DFT results

La2Ru3Ni (R-3m, no. 166) by SevenNet-l3i5 (machine-learned potential) → G_H 10.08 GPa, Hill-averaged Young's modulus 29.46 GPa, C11 156.6 GPa, C12 151.6 GPa, C13 100.8 GPa, C33 141.6 GPa
Co2CuAl3 (P4/mmm, no. 123) by MACE-MPA-0 (machine-learned potential) → G_H 81.53 GPa, Hill-averaged Young's modulus 210.3 GPa, C11 248.3 GPa, C12 122.6 GPa, C13 137.8 GPa, C33 210.7 GPa